Calculated properties

With r²SCAN, we obtain for W at an interstitial site in 4H-SiC (4H polytype, charge +4, atom: W with 6 C at 1.87 to 2.67 Å and 5 Si at 2.26 to 2.49 Å, part of the defect) a ground-state q_Bader(W) of 1.06 e.